## trigonal Ba₃CaRu₂O₉ in P3̄m1, neutral barium vacancy (VBa) (site 1 of 2), 30-atom supercell, referenced to the pure elements
r2SCAN results
remark: doubtful: it includes the strain energy of another functional's geometry
formation energy: 7.24 eV

## low cristobalite (silicon(IV) oxide), neutral oxygen vacancy (VO), O-rich limit, 24-atom supercell
LDA results
formation energy: 5.43 eV

## monoclinic Hf₂Zr₃NbN₆ in P2/m, neutral nitrogen vacancy (VN) (next to 2 Hf, 2 Nb and 2 Zr), 24-atom supercell, referenced to the pure elements
PBEsol results
formation energy: 2.88 eV

## monoclinic Sb₆SSe₄Te₄ in Cm, neutral antimony vacancy (VSb) (site 1 of 4), 30-atom supercell, referenced to the pure elements
r²SCAN+D3(BJ) results
formation energy: 1.38 eV

## orthorhombic MnVO₄ in Cmmm, neutral manganese-on-vanadium antisite defect (Mn_V), 24-atom supercell, referenced to the pure elements
LDA results
remark: doubtful: it includes the strain energy of another functional's geometry
formation energy: 2.74 eV

## LuH2 in I4/mmm, neutral H interstitial, under -2% of biaxial strain in the (001) plane, 24-atom cell, H-rich
optB88-vdW results
remark: doubtful: it includes the strain energy of another functional's geometry
formation energy: -0.24 eV

## orthorhombic W₂MoSi₆ in C222, neutral molybdenum-on-silicon antisite defect (MoSi) (next to 3 Mo, 5 Si and 2 W), 36-atom supercell, referenced to the pure elements
LDA results
remark: doubtful: it includes the strain energy of another functional's geometry
formation energy: 2.73 eV

## tungstenite (tungsten(IV) sulfide) in P6₃/mmc, neutral tungsten vacancy (VW), W-rich limit, 24-atom supercell
r2SCAN results
remark: doubtful: it includes the strain energy of another functional's geometry
formation energy: 6.51 eV

## trigonal SrAl₂Si₂ in P3̄m1, neutral aluminum-on-silicon antisite defect (AlSi), 30-atom supercell, referenced to the pure elements
PET-MAD-S 1.6 (machine-learned potential) results
formation energy: 1.24 eV

## trigonal Ga₅BP₆ in P3m1, neutral boron-on-gallium antisite defect (BGa) (site 2 of 5), 36-atom supercell, referenced to the pure elements
rev-vdW-DF2 results
remark: doubtful: it includes the strain energy of another functional's geometry
formation energy: 0.39 eV

## Mg2CdZn3S6 in P3m1, neutral Zn vacancy (site 3 of 3), 36-atom cell, from the pure elements
PBE+D3 results
remark: doubtful: it includes the strain energy of another functional's geometry
formation energy: 4.19 eV

## monoclinic ordered Si₀.₂₅Ge₀.₇₅S₂ in C2, neutral sulfur vacancy (VS) (site 2 of 4), 24-atom supercell, referenced to the pure elements
PBE results
formation energy: 1.76 eV

## tetragonal magnesium difluoride, neutral fluorine vacancy (VF), Mg-rich limit, 24-atom supercell
SevenNet-l3i5 (machine-learned potential) results
formation energy: 2.09 eV

## hexagonal Nb₅C₂N₃ in P6̄m2, neutral nitrogen-on-carbon antisite defect (NC), 40-atom supercell, referenced to the pure elements
PBEsol results
formation energy: -2.35 eV

## monoclinic ordered Ge₀.₂₅Si₀.₇₅ in C2, neutral silicon vacancy (VSi) (next to 4 Si), Si-rich limit, 24-atom supercell
PBEsol results
formation energy: 2.82 eV

## beta-Si3N4 in P63/m, neutral N vacancy (site 1 of 2), 42-atom cell, Si-rich
LDA results
remark: doubtful: it includes the strain energy of another functional's geometry
formation energy: 3.88 eV